DFT results

r2SCAN+rVV10 predicts that Au replacing Ir in IrAg$_{2}$CuAl$_{4}$ (No. 156) (1/4 substitution) has a density of states N(E) averaged over approximately E$_{F}$ ± 0.4 eV of 0.202 states/eV per atom.
DFT-HSE06 gives the (010) facet of CdHg$_{2}$STe$_{2}$ (No. 36) (7.7 Å thick layer) a calculated lowest direct bandgap of 1.625 eV.
HSE12s gives the (110) facet of Ti$_{2}$Ru$_{3}$Ga (No. 123) (8.6 Å thick layer) (remark: doubtful: it includes the strain energy of another functional's geometry) an E$_{surf}$ of 2.8 J/m2.
DFT-PBEsol predicts that RuCuAl$_{3}$ (No. 107) has a density of states N(E) averaged over approximately E$_{F}$ ± 0.2 eV of 0.284 states/eV per atom, a G$_{VRH}$ of 81.15 GPa, an aggregate Young's modulus Y (VRH) of 207.1 GPa, a c$_{11}$ of 226.3 GPa, a c$_{12}$ of 125.1 GPa and a c$_{13}$ of 107.5 GPa.